Computed values

1. ScPdCuAl in F-43m: r²SCAN mean Bader charge on scandium atoms 1.58 e, mean Bader charge on palladium atoms -1.78 e, mean Bader charge on copper atoms -0.85 e, mean Bader charge on aluminum atoms 1.05 e
2. La₃Cu₃Al₈ in Immm: r²SCAN mean Bader charge on lanthanum atoms 1.28 e, mean Bader charge on copper atoms -1.33 e, mean Bader charge on aluminum atoms 0.02 e
3. Y₈Sn₃Te₄S in R-3m: r2SCAN+rVV10 mean Bader charge on yttrium atoms 1.69 e, mean Bader charge on tin atoms -2.02 e, mean Bader charge on tellurium atoms -1.46 e, mean Bader charge on sulfur atoms -1.62 e
4. RbTlCoBr₄ in P2₁/m: r2SCAN+U+rVV10 mean Bader charge on rubidium atoms 0.85 e, mean Bader charge on thallium atoms 0.73 e, mean Bader charge on cobalt atoms 1.05 e, mean Bader charge on bromine atoms -0.66 e
5. RhPtAg in P4/nmm: r²SCAN mean Bader charge on rhodium atoms 0.13 e, mean Bader charge on platinum atoms -0.26 e, mean Bader charge on silver atoms 0.13 e
6. Ba₂RhAu₃Sn₄ in P-4m2: r²SCAN mean Bader charge on barium atoms 1.32 e, mean Bader charge on rhodium atoms -0.74 e, mean Bader charge on gold atoms -1.02 e, mean Bader charge on tin atoms 0.29 e
7. Pd₃Ge in Immm: r²SCAN mean Bader charge on palladium atoms -0.19 e, mean Bader charge on germanium atoms 0.57 e
8. CsAg₂CrCl₈ in P-1: r2SCAN+U+rVV10 mean Bader charge on cesium atoms 0.89 e, mean Bader charge on silver atoms 0.84 e, mean Bader charge on chromium atoms 1.66 e, mean Bader charge on chlorine atoms -0.53 e
9. Ta₄AlP in P4/mcc: r²SCAN mean Bader charge on tantalum atoms 0.50 e, mean Bader charge on aluminum atoms -0.35 e, mean Bader charge on phosphorus atoms -1.64 e
10. Sr₂Mg₃F₁₀ in C2/m: r²SCAN mean Bader charge on strontium atoms 1.75 e, mean Bader charge on magnesium atoms 1.79 e, mean Bader charge on fluorine atoms -0.89 e
11. TaRh₆Be₅ in Immm: r²SCAN mean Bader charge on tantalum atoms 1.56 e, mean Bader charge on rhodium atoms -1.54 e, mean Bader charge on beryllium atoms 1.53 e
12. KCdFe₂Br₈ in C2/m: r2SCAN+U+rVV10 mean Bader charge on potassium atoms 0.88 e, mean Bader charge on cadmium atoms 1.10 e, mean Bader charge on iron atoms 1.33 e, mean Bader charge on bromine atoms -0.58 e
13. Nb5RuPt4 in P4/mmm: r²SCAN mean Bader charge on niobium atoms 1.10 e, mean Bader charge on ruthenium atoms -0.99 e, mean Bader charge on platinum atoms -1.12 e
14. Rb₄MgAs₂ in R-3m: r2SCAN+rVV10 mean Bader charge on rubidium atoms 0.72 e, mean Bader charge on magnesium atoms 1.29 e, mean Bader charge on arsenic atoms -2.09 e
15. Rb₄HgP₂S₈ in P-1: r2SCAN+rVV10 mean Bader charge on rubidium atoms 0.83 e, mean Bader charge on mercury atoms 0.56 e, mean Bader charge on phosphorus atoms 1.63 e, mean Bader charge on sulfur atoms -0.89 e
16. Ba₃Zn₂ in P4/mmm: r²SCAN mean Bader charge on barium atoms 0.77 e, mean Bader charge on zinc atoms -1.15 e
17. antiperovskite Dy₃InN: r²SCAN mean Bader charge on dysprosium atoms 1.38 e, mean Bader charge on indium atoms -2.15 e, mean Bader charge on nitrogen atoms -1.99 e
18. Ti₂Cu₂Ga₃ in Cmcm: r²SCAN mean Bader charge on titanium atoms 1.17 e, mean Bader charge on copper atoms -0.39 e, mean Bader charge on gallium atoms -0.52 e
19. Cs₂Mg₃H₈ in C2/m: r²SCAN mean Bader charge on cesium atoms 0.80 e, mean Bader charge on magnesium atoms 1.67 e, mean Bader charge on hydrogen atoms -0.82 e
20. Y3Mg3IrCuAg in P-6: r²SCAN mean Bader charge on yttrium atoms 1.55 e, mean Bader charge on magnesium atoms 1.28 e, mean Bader charge on iridium atoms -3.43 e, mean Bader charge on copper atoms -2.96 e, mean Bader charge on silver atoms -2.10 e
21. C₁₂H₁₃CdCl₂N₅ in P-1: r2SCAN+rVV10 mean Bader charge on cadmium atoms 1.22 e, mean Bader charge on carbon atoms 0.28 e, mean Bader charge on nitrogen atoms -0.84 e, mean Bader charge on hydrogen atoms 0.08 e, mean Bader charge on chlorine atoms -0.68 e
22. Rb₃AgCd₂F₉ in P-3m1: r²SCAN mean Bader charge on rubidium atoms 0.91 e, mean Bader charge on silver atoms 1.22 e, mean Bader charge on cadmium atoms 1.50 e, mean Bader charge on fluorine atoms -0.77 e
23. Nb₁₄MoPt in P4/mmm: r²SCAN mean Bader charge on niobium atoms 0.18 e, mean Bader charge on molybdenum atoms -0.69 e, mean Bader charge on platinum atoms -1.87 e
24. Au₆Bi₅ in Cmmm: r²SCAN mean Bader charge on gold atoms -0.51 e, mean Bader charge on bismuth atoms 0.61 e